{"formula": "Gd6NiSi2S14", "sg": "P3", "xc": "r²SCAN", "largest on-site spin moment (sphere-integrated) [μB]": 6.97}
{"formula": "Ca3Co2Cu2P4", "sg": "P-3m1", "xc": "r²SCAN", "largest on-site spin moment (sphere-integrated) [μB]": 0.98}
{"formula": "FeTiHf2", "sg": "No. 44", "xc": "r²SCAN", "largest on-site spin moment (sphere-integrated) [μB]": 1.30}
{"formula": "MgCoP2O7", "sg": "P-1", "xc": "r²SCAN+U", "largest on-site spin moment (sphere-integrated) [μB]": 2.57}